DFT results

LaGaN$_{2}$ (space group I$\bar{4}$2d, #122)
functional: r2SCAN
ion-clamped dielectric constant: 7.44
lowest zone-centre optical mode frequency: 129 cm-1
highest zone-centre phonon wavenumber with the longitudinal-optical (LO) correction: 662 cm-1
average polar-mode frequency ⟨ω⟩: 194 cm-1

K$_{7}$NaNb$_{8}$O$_{16}$F$_{16}$ (space group P1, #1)
functional: r2SCANh
ion-clamped dielectric constant: 2.99
lowest zone-centre optical mode frequency: 33 cm-1
highest zone-centre phonon wavenumber with the longitudinal-optical (LO) correction: 983 cm-1